{"compound": "CrThO4(IO3)2", "space_group": "P212121", "method": "r2SCAN + spin-orbit coupling", "spin-splitting energy ΔE (VB) [meV]": 1, "conduction-band spin splitting [meV]": 0.00}